DFT results

[PBEsol + Landauer transport] Sn at the Σ3 [1-10] symmetric tilt grain boundary with (111) boundary plane in bcc W, substituting for W, 5.75 solute atoms per nm² (remark: the same calculation in r2SCAN missed its lab check on pure metals' clean boundaries; may not be converged): additional specific resistance due to the solute = 0.44 fΩ m², specific resistance = 1.85 fΩ m², average probability of electron reflection = 63.3 %, area-normalized Landauer conductance = 0.3413 ×10¹⁵ S/m²